Computed values

Formula  System  Functional  Remark  Smallest bond length d(Al–N) [angstrom]  Length of the longest aluminum–nitrogen bond [angstrom]  Aluminum–chlorine bond distance to the adsorbate [angstrom]
bare AlN(10-10)  surface Al atom (bonded to 3 N, and to Cl of the adsorbate; 0.1 Å above the adsorbate-free surface's top heavy atom) beside reacted HCl (split into Cl (on Al) and H (on N)), coverage 1.08 per nm²  r2SCAN+rVV10  other products may be lower  1.88  1.91  2.14